Crystal  Space group  System  Functional  Remark  Computed band gap [eV]  experiment
HfSn4S4Se6  P3m1  +2% biaxial strain in the (0001) plane  GW (G0W0 from PBE)  -  1.29  -
La2Lu2SiGeO  Cmcm  -  HSE06 hybrid DFT  -  0.00  -
PbTi2GeO6  Fm-3m  at 8 GPa  optB86b-vdW  -  1.75  -
ZnO  -  +2.4% biaxial strain in the (10-10) plane, other dimensions held  r2SCANh  -  1.97  unstrained ZnO (P63mc): band gap 3.2 eV (bulk)
YbAu2  Fd-3m  -  r2SCAN meta-GGA  4f levels left out  0.00  -
SrGa4Ge3  P4/mmm  -  HSE06 hybrid DFT  -  0.00  -
Ga2PSb  Pmc21  -  r2SCAN meta-GGA  -  0.50  -
Sn3CdS2Se2  R-3m  -  r2SCAN-L  -  0.25  -
Cu4BeZnGe2Se6Te2  Pm  +1.6% biaxial strain in the (001) plane  HSE06 hybrid DFT  -  0.44  -
Pb3Hg2Sn3S8  Cm  -  r2SCAN meta-GGA  -  0.40  -
Hf3TiO8  I-42m  -  HISS+SOC  -  6.12  -
Cs2UO2Cl4  C2/m  +2.25% biaxial strain in the (001) plane, other dimensions held  HSE06 hybrid DFT  -  4.21  -
In2Al3N4P  I-4m2  on the lattice of Ga2Al3N4P  DFT-LDA  -  0.00  -
kesterite Cu2ZnSnSe4  -  +4.5% shear strain between [100] and [001]  SOGGA  -  0.00  unstrained Cu2ZnSnSe4 (tetragonal, I-4): band gap 1.0 eV
C12H16CdN2S8  C2/m  -0.8% biaxial strain in the (010) plane  DSH  -  3.61  -
In3GaN3Sb  P3m1  +1.5% uniaxial strain along [0001], other dimensions held  rev-vdW-DF2  -  0.00  -